ordered In0.8Ga0.2As (#82); rev-vdW-DF2; lowest optical phonon frequency at Γ (imaginary shown as negative) 52.89 cm-1
NiGeO3 (R3c); HSE06 (remark: not the ground state); lowest optical phonon frequency at Γ (imaginary shown as negative) 200.1 cm-1
Br2 Cs2 H4 K3 Na1 (#38); r2SCAN; lowest optical phonon frequency at Γ (imaginary shown as negative) 35.10 cm-1; ⟨ε∞⟩ 2.399; direction-averaged n(0) 1.549
Cu1 Sr2 (#58), on the lattice of Sr2Au; vdW-DF-C09; lowest optical phonon frequency at Γ (imaginary shown as negative) 18.23 cm-1
pyrophanite (TiMnO3) (#148); r2SCAN (remark: not the ground state); lowest optical phonon frequency at Γ (imaginary shown as negative) 162.3 cm-1
Ti3 W4 (#160); EAM (force field); lowest optical phonon frequency at Γ (imaginary shown as negative) 116.0 cm-1
Cd4SnS5 (Imm2); PBEsol; lowest optical phonon frequency at Γ (imaginary shown as negative) 13.58 cm-1; ⟨ε∞⟩ 6.924; direction-averaged n(0) 2.631
Sn1 V2 (#139); rev-vdW-DF2; lowest optical phonon frequency at Γ (imaginary shown as negative) 173.1 cm-1
Ga4 Lu1 Ti2 (#139), +1.2% uniaxial strain along [001]; r2SCAN; lowest optical phonon frequency at Γ (imaginary shown as negative) 74.75 cm-1
F2 Fr1 K1 (#166); PBEsol; lowest optical phonon frequency at Γ (imaginary shown as negative) 63.13 cm-1; ⟨ε∞⟩ 2.410; direction-averaged n(0) 1.552; ne − no -0.037
Ga1 La1 Si1 (#109); r2SCAN; lowest optical phonon frequency at Γ (imaginary shown as negative) 60.98 cm-1
Ca1 Hf1 Sb1 (#129); PBEsol; lowest optical phonon frequency at Γ (imaginary shown as negative) 90.52 cm-1; basal-plane ρe-ph at 300 K 16.58 μΩ·cm; c-axis resistivity due to electron-phonon scattering at 300 K 189.7 μΩ·cm; electron-phonon interaction constant lambda 0.175; conduction-electron mean free path at 300 K 16.34 nm